* TlSbS2 (Cm, No. 8): r2SCAN+rVV10 density 6.36 g/cm³, energy above competing phases 44 meV/atom, cohesive energy 3.20 eV/atom [expt.: TlSbS2 (weissbergite, P-1): density = 6.1 g/cm³ (X-ray)]